Simulation summary

InGaZnO<sub>4</sub> (amorphous), O atom (bonded to 1 In, 2 Ga and 1 Zn; 3.24 Å from the defect) at interstitial H (charge -1; as a hydroxyl; nearest metals Ga at 2.3 Å, Ga at 2.4 Å, Ga at 2.7 Å, Zn at 2.7 Å and Zn at 2.7 Å) | r2SCAN meta-GGA (remark: not checked against measurements; a learned potential made the glass; the structure isn't a minimum in HSE06; it may ionize in a larger cell; metals trap two of the electrons, and in HSE06 such forms are almost never as stable as charge +1; includes a lasting rearrangement of the glass; without the cell's charged background, about 0.2 eV higher per unit of positive charge; with the core hole its sign may differ) | initial-state contribution to the O 1s binding energy shift from the average over O atoms in the defect-free film: 0.62 eV | change in the atom's initial-state O 1s binding energy on introducing the defect: 0.14 eV